Calculated properties

rhombohedral Al₆C₃N₂ (R3̄m, No. 166), S atom occupying a C lattice site (6-fold site), 1 in 12
functional: DFT-HSE06
energy of substitution: 1.9 eV

monoclinic Pt-Au-Sn compound Pt₄AuSn (P2₁/m, No. 11), Ag atom occupying a Pt lattice site (next to 1 Au, 10 Pt and 1 Sn), 1 in 16
functional: DFT (LDA)
remark: doubtful: it includes the strain energy of another functional's geometry
energy of substitution: 0.0 eV